Task: estimate the r²SCAN result for RaBaPt (space group No. 160).
Answer: magnetic moment 0.0 μ_B/atom

Task: estimate the r2SCAN+rVV10 result for NiHfS2 (space group No. 156).
Answer: magnetic moment 0.0 μ_B/atom

Task: estimate the rev-vdW-DF2 result for chalcopyrite CuInTe2.
Answer: magnetic moment 0.0 μ_B/atom

Task: estimate the r²SCAN result for Li3SiO3F (space group Cmc21).
Answer: magnetic moment 0.0 μ_B/atom

Q: What does r²SCAN give for Y2Mo3Sn4 (space group No. 71)?
A: The magnetic moment is 0.0 μ_B/atom.

Task: estimate the r2SCAN+rVV10 result for Zr3Pd4As4 (space group No. 121).
Answer: magnetic moment 0.0 μ_B/atom

Q: What does r2SCAN+rVV10 give for PbCr2Se4 (space group No. 10)?
A: The magnetic moment is 0.9 μ_B/atom.

Q: What does r²SCAN give for ScZrTc2 (space group Fm-3m)?
A: The magnetic moment is 0.0 μ_B/atom.

Q: What does r2SCAN+rVV10 give for YTe2 (space group No. 129)?
A: The magnetic moment is 0.0 μ_B/atom.

Q: What does r²SCAN give for InZrTe2 (space group No. 187) (remark: the magnetic order is undecided)?
A: The magnetic moment is 0.2 μ_B/atom.

Task: estimate the PBEsol result for Y2MgTe2 (space group P4/nmm).
Answer: magnetic moment 0.0 μ_B/atom

Task: estimate the r²SCAN result for Pt3AuZn4 (space group No. 139).
Answer: magnetic moment 0.0 μ_B/atom

Task: estimate the r2SCAN+rVV10 result for ordered LiBr1.5Cl0.5O2 (space group No. 2).
Answer: magnetic moment 0.0 μ_B/atom

Task: estimate the r2SCAN+rVV10 result for K2Pt (space group No. 225).
Answer: magnetic moment 0.0 μ_B/atom

Task: estimate the r²SCAN result for Li3H2F (space group No. 164).
Answer: magnetic moment 0.0 μ_B/atom

Task: estimate the r²SCAN result for LiAlWO5 (space group No. 9).
Answer: magnetic moment 0.0 μ_B/atom

Task: estimate the r²SCAN result for Pd3CuH4 (space group No. 221).
Answer: magnetic moment 0.0 μ_B/atom

Q: What does r2SCAN+rVV10 give for BaLaCrS4 (space group No. 107)?
A: The magnetic moment is 0.0 μ_B/atom.

Q: What does r²SCAN give for ScTiB4 (space group No. 191)?
A: The magnetic moment is 0.0 μ_B/atom.

Task: estimate the r2SCAN+D4 result for Ag2HgGeF8 (space group P2).
Answer: magnetic moment 0.0 μ_B/atom

Task: estimate the r2SCAN+rVV10 result for CaZnSi2 (space group No. 63).
Answer: magnetic moment 0.0 μ_B/atom

Q: What does r²SCAN give for LiCuGa2 (space group Fm-3m)?
A: The magnetic moment is 0.0 μ_B/atom.

Q: What does PBEsol give for Th2MgSi2 (space group No. 127)?
A: The magnetic moment is 0.0 μ_B/atom.

Q: What does r²SCAN give for SbAsO4 (space group No. 11)?
A: The magnetic moment is 0.0 μ_B/atom.